| Compound | Space group | Functional | AFQMC cohesive energy density [eV/Å³] |
|---|---|---|---|
| rocksalt-derived Mg2N3Nb | C2/m, No. 12 | derived from r²SCAN and from AFQMC on cohesion (with the RPA's size correction) | 0.512 |
| MgSiAsP | Cc | derived from r²SCAN and from AFQMC on cohesion (with the RPA's size correction) | 0.166 |
| MgN2Ti | R-3m, No. 166 | derived from r²SCAN and from AFQMC on cohesion (with the RPA's size correction) | 0.563 |
| CaN2Zr | R-3m, No. 166 | derived from r²SCAN and from AFQMC on cohesion (with the RPA's size correction) | 0.4651 |
| GaO3Si | P-31m, No. 162 | derived from r²SCAN and from AFQMC on cohesion (with the RPA's size correction) | 0.481 |
| YAlCO | P63mc | derived from r²SCAN and from AFQMC on cohesion (with the RPA's size correction) | 0.481 |